Si-rich a-SiN:H with 13 at.% H (Si52N56H16 model), reaction Si-Si + H2O → Si-OH + H-Si of one molecule with one Si-Si bond, at one 2.58 Å bond picked as typical, with the attacked Si bonded to 3 N and 1 Si, and the leaving Si to 3 N and 1 Si at angles of 100°, 117° and 123° to the bond by rev-vdW-DF2 on r²SCAN+rVV10 geometries (remark: barely checked against measurements; the glass is a bond-switching model; other bonds change too; probably about 0.2 eV too low, to judge by coupled cluster on molecules; the highest of 2 saddles) -> transition-state energy relative to the gas-phase molecule and pristine glass 1.64 eV, activation barrier ΔE‡ referenced to the molecule's most stable precursor state at the bond 1.37 eV